Within DFT (r2SCAN), Hf on La's site next to interstitial H in hexagonal La2O3 in P-3m1 (charge 0, at a 4-fold site of O, Cs symmetry, local vibrational mode: the 3rd highest of 5) is found to have a mode kinetic energy fraction on the defect H of 0.90, a fraction of the mode's kinetic energy on an O atom 2.54 Å from the defect's H (larger fraction of 2 such atoms) of 0.02, a mode kinetic energy fraction on O at 2.54 Å from the defect H atom (lower value of 2 such neighbors) of 0.02 and an angle between the c axis and the displacement of the defect H atom of 9 °.